First-principles data

According to DFT (r2SCAN), the silver indium tungsten oxide (100) surface [P2/c, No. 13] (a half layer of Ag termination above O) has a tensile surface stress τ averaged over in-plane directions of -0.8 N/m. According to r²SCAN+rVV10, the BiSr₂ (103) surface [I4/mmm, No. 139] (a half layer of Sr termination above Sr and Bi) has a tensile surface stress τ averaged over in-plane directions of 0.5 N/m. According to DFT (r2SCAN), the aluminium (110) surface (a half layer of Al termination above Al) has a tensile surface stress τ averaged over in-plane directions of 1.0 N/m. At the DFT (r2SCAN) level, the C14 Laves phase Fe₂Ti (101̄0) surface (Ti₂Fe termination above 2 Fe) shows a tensile surface stress τ averaged over in-plane directions of 1.5 N/m. At the r²SCAN+rVV10 level, the BiInS₃ (100) surface [P2₁/m, No. 11] (S termination above InS) shows a tensile surface stress τ averaged over in-plane directions of 0.3 N/m. According to DFT (r2SCAN), the Al₆Co₅ (100) surface [Immm, No. 71] (Al6Co5 termination above Al6Co5) has a tensile surface stress τ averaged over in-plane directions of 1.5 N/m. According to r²SCAN+rVV10, the rhenium(VI) oxytetrafluoride (100) surface [C2/c, No. 15] (2 F termination above OF) has a tensile surface stress τ averaged over in-plane directions of 0.1 N/m. At the DFT (r2SCAN) level, the (311) surface of YNi2 [Fd-3m] (ending in half a plane of Ni over Y) shows a tensile surface stress τ averaged over in-plane directions of 2.6 N/m. According to DFT (r2SCAN), the IrPtSc₂ (100) surface [P4/mmm, No. 123] (a half layer of IrPt termination above 2 Sc) has a tensile surface stress τ averaged over in-plane directions of 2.2 N/m. At the DFT (r2SCAN) level, the CoPd₅ (010) surface [Cmmm, No. 65] (2 Pd termination above CoPd) shows a tensile surface stress τ averaged over in-plane directions of 2.1 N/m. At the DFT (r2SCAN) level, the orthorhombic dinickel germanide (001) surface (Ni termination above Ge) shows a tensile surface stress τ averaged over in-plane directions of 2.5 N/m. At the r²SCAN+rVV10 level, the (10-11) surface of Bi8Te3 [R-3m] (ending in half a plane of Te over Bi, Bi, Te, Bi, Bi and Bi) shows a tensile surface stress τ averaged over in-plane directions of 0.7 N/m. According to DFT (r2SCAN), the bcc magnesium metal (100) surface (a half layer of Mg termination above Mg) has a tensile surface stress τ averaged over in-plane directions of 1.1 N/m. According to r²SCAN+rVV10, the (102) surface of MgHg2CdTe4 [I-42m] (ending in MgHg2CdTe4 over MgHg2CdTe4) has a tensile surface stress τ averaged over in-plane directions of 0.3 N/m. According to r²SCAN+rVV10, the (10-14) surface of GeAs2Se4 [R-3m] (ending in Se over As) has a tensile surface stress τ averaged over in-plane directions of 0.2 N/m. According to DFT (r2SCAN), the O₂Ti₃ (101̄1) surface [R3̄c, No. 167] (Ti termination above O, Ti and O) has a tensile surface stress τ averaged over in-plane directions of 0.9 N/m.